Calculated properties

At the HSE06 level, Sn_In (site 4 of 4) in orthorhombic In6NP5 [No. 25] (on 1 of 12 sublattice sites) shows a calculated largest gap near EF of 0.253 eV and a calculated HOMO-LUMO gap of 0.000 eV.

According to SevenNet-0 (machine-learned potential), tetragonal Ni2HfGe2 [No. 139] (remark: without LO-TO splitting) has a highest optical phonon frequency at Γ of 289 cm-1.

At the HISS level, a (100)-oriented surface of tetragonal W4Mn [No. 87] (film thickness 6.9 Å) shows an E_vac − EF of 4.10 eV.

According to LDA, a (001)-oriented surface of monoclinic LaBiO4 [No. 15] (film thickness 4.1 Å) has an ionisation energy of 6.08 eV.

According to HSE06, a neutral Ba vacancy in Ba3Au4 [R-3] (28-atom cell) has a density of states within about 0.4 eV of the Fermi energy of 0.409 states/eV per atom.

At the rSCAN level, a (001)-oriented surface of monoclinic beryllium diphosphide [No. 14] (film thickness 10.3 Å) (remark: doubtful: it includes the strain energy of another functional's geometry) shows a surface energy of 1.18 J/m^2.

According to HSE06, a thin (10-10)-oriented layer of baria (t ≈ 8 Å, outermost Ba atoms replaced with Pb) has a calculated bandgap of 2.34 eV.

According to r²SCAN, hexagonal Zr2TiC [No. 187] (remark: doubtful: the average over energy may be far from the value at the Fermi level itself, and can even change the other way) has a density of states within about 0.4 eV of the Fermi energy of 0.762 states/eV per atom.